gallium sulfide (GaS2) (P-1), two-dimensional structure, 1L; r2SCAN+D3(BJ); hole mass (harmonic mean over directions): 2.602 m_e